DFT results

At the DD-RSH-CAM + a hydrogenic model with r2SCAN's band mass level, the point defect Sb_Cd in wurtzite CdS shows a donor level (+1/0) above E_v of 2.78 eV and a donor level (+1/0) below E_c of 0.03 eV.
According to harmonic transition-state theory on RPBE//rev-vdW-DF2, SiI2N(CH3)2* → N(CH3)2* + SiI2* on TiSi(210) (Si-term., b < c < a) (remark: a bond is so stretched that an adsorbate may be little more than its pieces; the barrier may be too low, as DFT didn't follow the whole path) has a log10 of the reverse reaction rate per site in s⁻¹ at unit coverages and 300 °C of 3.6.
According to RPBE on rescaled PBEsol geometries, the molybdenum impurity atom on the (0001) facet of Ru (P63/mmc) (Mo replacing a surface-layer Ru atom halfway across the terrace, one for every 8.1 Å of step, close-packed, square-faceted A step on unreconstructed vicinal (01-19) with alternating A and B steps an average of 10.5 Å apart) has a local magnetic moment on Mo of 0.0 μ_B.
According to RPBE//rev-vdW-DF2, CNH adsorbed on Si-terminated hexagonal MoSi2(10-11) (remark: the same calculation in rev-vdW-DF2 missed its lab check) has a formation energy referenced to gas-phase CH4, NH3 and H2 of 2.37 eV.
According to ωB97M-V/SMD//B3LYP-D4, the cleavage of the Si–H bond in SiHF2-H by aqueous HF (3 additional explicit H₂O, etchant at 1 mol L⁻¹, associative reaction path) (remark: this method missed its lab check; the change with temperature is unreliable) has a free energy of activation ΔG_act (80 °C, max. rise from reactants or any prior minimum) of 63.9 kJ mol⁻¹ and a log10 of the Eyring rate constant per bond (s⁻¹) at 80 °C and 1 M etchant of 3.4.
At the LAK on r2SCAN geometries level, a Ga atom (bonded to 4 O; 2.51 Å from the defect) at interstitial H (charge -1; as H on metal; nearest metals Ga at 1.6 Å, Ga at 2.5 Å, Ga at 2.5 Å, In at 2.9 Å and Ga at 3.2 Å) in amorphous indium gallium oxide with an atomic In:Ga ratio of 1:1 (remark: such values missed their lab check; a learned potential made the glass; usually not the lowest form at this charge) shows a gallium-71 quadrupolar coupling C_Q of -23.5 MHz.
According to PBE0-D3(BJ), the gas-phase reaction ZrF(OMe)3 → Zr(OMe)3 + F has a Zr-F bond distance to the departing ligand in the reactant complex of 1.926 Å, a sum of Wiberg-Mayer bond orders to the leaving ligand of 0.76, a relaxed stretching force constant of the bond being broken of 349 N/m, a net charge on the dissociating ligand in the undissociated reactant from Bader analysis of -0.74 e and an electronic dissociation energy with fragments kept at their geometries in the reactant of 661 kJ mol⁻¹.
At the r2SCAN-D4//ωB97X-D3(BJ) level, electron-impact cracking of PFCl2 gas to PFCl⁺ + Cl + 2e⁻ (remark: not checked against measurements) shows a thermodynamic threshold (T = 0 K) of 12.28 eV.
At the PBE0-D3(BJ)//ωB97X-D3(BJ) level, the gas-phase dissociative ionization e⁻ + SiHMe2Cl → SiMe2Cl + H⁺ + 2 e⁻ (remark: not checked against measurements) shows a thermodynamic threshold (T = 0 K) of 17.39 eV.
At the r2SCAN+rVV10 level, the band of the Hf-Cl stretch of Cl bonded to Hf (mixed with the torsion of OH bonded to Si; one mode per cell) at the reacting site before the step O-H* + O-HfCl3* → (O)2HfCl2* + HCl (earlier: HfCl4 binds at O-H and loses Cl as HCl) on a-SiO2 surface at a coverage of 4.1 OH/nm² (1.5 nm² supercell) (remark: one small patch, and a learned potential made the glass) shows an average interatomic distance in the bonds that stretch of 2.305 Å and an interatomic force constant along the bond axis, from the Cartesian Hessian of 16.1 eV/Å².
According to HSE06, near-interfacial nitrogen vacancy in the Si3N4/Si(111) system (d = 1.2 Å from interface 2 into a-Si3N4, local coordination 3 × Si) (remark: one site in one model; this method missed its lab check) has a vertical transition level relative to the Si valence band maximum, q = 0 → -1 of 1.24 eV, a reorganisation energy released in charge state -1 after vertical charge transition from 0 of 0.23 eV, a vertical transition level relative to the Si valence band maximum, q = -1 → 0 of 0.77 eV, a reorganisation energy released in charge state 0 after vertical charge transition from -1 of 0.24 eV and a ΔQ (0/-1) of 1.5 amu^½ Å.
At the a collision-limit estimate on CCSD(T)//PBE0-D3(BJ) level, the gas-phase reaction MoCl5(NEt2) → MoCl5 + NEt2 (remark: not checked against measurements) shows a log10 of an upper bound on the high-pressure rate constant in s⁻¹ at 200 °C of 2.1, a log10 of an upper bound on the high-pressure rate constant in s⁻¹ at 300 °C of 5.2 and a log10 of an upper bound on the high-pressure rate constant in s⁻¹ at 400 °C of 7.3.
At the r2SCAN ΔSCF level, an O atom (of a hydroxyl; neighbours Zn at 1.94 Å (which has 4 O), Zn at 2.14 Å (5 O), Zn at 2.16 Å (4 O); H at 0.967 Å; 0.97 Å from the defect) at interstitial H (charge +1; as a hydroxyl; nearest metals Zn at 2.5 Å, Zn at 2.6 Å, Zn at 2.6 Å, Zn at 2.9 Å and Zn at 3.0 Å) in amorphous In-Ga-Zn-O (In:Ga:Zn = 1:1:2) (remark: a learned potential made the glass; includes a lasting rearrangement of the glass; without the cell's charged background, about 0.2 eV higher per unit of positive charge) shows an O 1s binding energy relative to the average for oxygen in the defect-free film of 2.03 eV.
According to r²SCAN, As on Ga's site next to interstitial H in zinc-blende GaAs (F-43m) (charge -1, atom: Ga with 4 As at 2.41 to 2.48 Å, 4.5 Å from the defect) has a net Bader charge on Ga in the ground state of 0.66 e and a change in Ga Bader charge relative to the perfect crystal of -0.01 e.
According to ωB97X-D3(BJ), gaseous NbBr4Cl has a dipole moment μ of 0.11 D.
At the HSE06 ΔSCF on r2SCAN geometries level, a Ga atom (neighbours O at 1.82, 1.82, 1.85 and 1.91 Å; nearest metal In at 2.99 Å; 2.52 Å from the defect) at interstitial H (charge +1; as a hydroxyl; nearest metals Zn at 2.4 Å, Ga at 2.5 Å, Ga at 2.5 Å, In at 2.6 Å and In at 3.0 Å) in low-density a-InGaZnO4 (ρ = 5.53 g/cm³) (remark: not checked against measurements; a learned potential made the glass; without the cell's charged background, about 0.2 eV higher per unit of positive charge) shows a Ga 2p binding energy relative to the average for gallium in the defect-free film of 0.75 eV.